Simulation summary

## aluminum nitride, chlorine-for-nitrogen substitution (ClN), charge +2, atom: Al with 3 N at 1.82 to 1.83 Å and 1 Cl at 2.29 Å, 2.3 Å from the defect
HSE06 ΔSCF on r²SCAN geometries results
remark: such values missed their lab check, which had only other elements
ΔBE(Al 2p) vs. defect-free bulk: 1.58 eV

## corundum (alumina), vacancy–hydrogen defect pair (V_{O}–H_{i}), charge -1, atom: Al with 1 H at 1.53 Å and 5 O at 1.87 to 2.01 Å, 1.5 Å from the defect
r²SCAN ΔSCF results
remark: such values missed their lab check, which had only other elements
ΔBE(Al 2p) vs. defect-free bulk: -1.21 eV
initial-state component of the aluminum 2p XPS chemical shift, referenced to the defect-free host: -0.92 eV
final-state term of the Al 2p CLS (referenced to the defect-free bulk): -0.29 eV

## Al2O3 layer on the (0001) surface of Al0.25Ga0.75N, Al atom (bonded to 4 O at 1.81 to 1.95 Å and 1 N at 1.95 Å; 1.0 Å into the amorphous Al2O3 from the interface at the N face (000-1) of Al0.25Ga0.75N) in a stack
HSE06 ΔSCF results
remark: atoms' shifts narrowly missed their lab check; one small model of the interface; the glass has partly ordered; the frozen core made Al's shifts 12% off in test molecules; includes this model's interface dipole
ΔBE(Al 2p) vs. the Al0.25Ga0.75N interior mean: 1.30 eV